DFT results

SSe<sub>3</sub>Zr<sub>2</sub> in Pmn2<sub>1</sub>, 2D form, 1 layer | mBEEF | ionisation energy 6.29 eV
AsGaIn<sub>4</sub>Sb<sub>4</sub> in I-4m2, (100) face, 4.5 Å film | r²SCAN | ionisation energy 4.96 eV
AsIn<sub>4</sub>P<sub>3</sub>, (11-20) thin film, about 10 Å thick ({110} on the underlying cubic axes) | HSEsol | ionisation energy 5.53 eV
SnGe3 in Pmm2, (110) surface, 7.1 Å film, hydrogen-capped | r2SCAN+SOC | ionisation energy 5.07 eV
Mg<sub>2</sub>O<sub>3</sub>Zn in Ama2, (010) face, 4.0 Å film | r²SCAN | ionisation energy 5.81 eV
NaAg<sub>2</sub>AsO<sub>4</sub> in I-42m, (100) facet, 12.3 Å film | LDA | ionisation energy 6.05 eV
CdI<sub>2</sub>O<sub>2</sub>Pb<sub>2</sub> in C2/m, 2D form, 1 layer | LDA | ionisation energy 5.82 eV
BaFMgP in P4/nmm, (100) face, 8.6 Å film | GGA-PBEsol | ionisation energy 3.77 eV
CsInVCl<sub>6</sub> in P312, (11-20) facet, 6.5 Å film | LDA (remark: not the ground state) | ionisation energy 4.71 eV
SnAs in R3m, sheet, 2 layers | r2SCAN+D3(BJ) | ionisation energy 5.05 eV
Ba4PoI4 in C2/m, (110) surface, 9.2 Å film | r²SCAN | ionisation energy 2.58 eV
bismuth trifluoride in Pnma, (100) face, 9.8 Å film | r2SCAN+D4 | ionisation energy 7.67 eV